DFT results

compound; system; method; remark; log10 of the net rate per site in s⁻¹ at 150 °C, ignoring competing reactions; log10 of the net rate per site in s⁻¹ at 250 °C, ignoring competing reactions; log10 of the net rate per site in s⁻¹ at 350 °C, ignoring competing reactions
amorphous SiO2 with 4.1 OH per 100 Å² of surface; "reaction O-H* + Mo(NtBu)2(NMe2)2 → O-Mo(NtBu)2(NMe2)* + HNMe2 (Mo(NtBu)2(NMe2)2 = bis(tert-butylimido)bis(dimethylamido)molybdenum) at a full inhibitor layer of (dimethylamino)trimethylsilane (bound by SiMe3(NMe2) + H* → SiC3H9* + C2H7N; 2.8 per nm²), less one molecule per cell,, 1.45 nm² cell, gas at 10 Pa"; transition-state theory on ωB97M-V//r2SCAN+rVV10; "not checked against measurements; one patch of a glass that a learned potential made; the slab has a lower form; with estimated vibrations"; 3.2; 1.8; 0.8